| crystal | case | method | calculated maximum gap around the Fermi energy [eV] | calculated energy separation between the highest filled and lowest empty states [eV] |
|---|---|---|---|---|
| tetragonal perovskite PbTiO3 | Ce-on-Ti substitution (Ce_{Ti}), 25% Ce | r²SCAN-L | 1.401 | 1.401 |